First-principles data

clean a-HfO₂ surface, reaction Ru(dmbd)(CO)3 → Ru(dmbd)(CO)2* + CO (Ru(dmbd)(CO)3 = tricarbonyl(2,3-dimethylbutadiene)ruthenium), in-plane cell area 1.19 nm²; ωB97M-V//r2SCAN+rVV10 (remark: not checked against measurements; one patch of a glass that a learned potential made); reaction energy (from the separated reactants to the adsorbed products): -0.42 eV; reaction energy (from the separated reactants to the separated products): -0.48 eV; desorption energy of the gaseous product: -0.06 eV